DFT results

r²SCAN+rVV10 run on Pb2ZrTiO6 (PZT 50/50) in P4mm finished: lowest optical phonon frequency at Γ (imaginary shown as negative) = -30.46 cm⁻¹
PBEsol run on MgMnSeTe in Pm, -1% uniaxial strain along [001] finished: distance from tellurium to the furthest atom in its first coordination sphere = 2.938 Å, average lateral strain = 0.272 %
PBEsol run on SrNi2Ag3 in P6/mmm, +0.5% biaxial strain in the (0001) plane finished: unit-cell parameter a = 5.479 Å, length of lattice vector c = 4.164 Å, density = 8.107 g/cm^3, mean nearest-neighbour (NN) spacing = 2.706 Å, distance from strontium to the closest atom in its first coordination shell = 3.164 Å, distance from strontium to the furthest atom in its first coordination sphere = 3.441 Å
optB88-vdW run on V2W2CN3 in Pmm2 finished: ΔHf = -0.6 eV atom⁻¹
B3LYP run on AlBNP in P-6m2 finished: calculated E_gap = 1.0 eV
r2SCAN run on In5BN6 in P31m finished: volume per atom = 13 Å³ per atom
PET-OMat-S+D3(BJ) (machine-learned potential) run on P2Se3 in R-3m finished: ΔHf = 0.0 eV atom⁻¹
PBE run on Al4C2Ge in R3m finished: N(EF) = 0.246 states/eV per atom
SevenNet-0 (machine-learned potential) run on IrCo3GeSi3 in R3 finished: lowest optical phonon frequency at Γ (imaginary shown as negative) = 109.8 cm⁻¹
PBEsol run on RhCo4Ni in P3m1 finished: ΔHf = 0.1 eV atom⁻¹
PBE run on NbMoCN in P3m1, P3m1 order with 62% unlike pairs finished: ΔHf = -0.5 eV atom⁻¹
revPBE run on ScBi2FeO6 in R3 finished: magnetization M = 0.5 μB per atom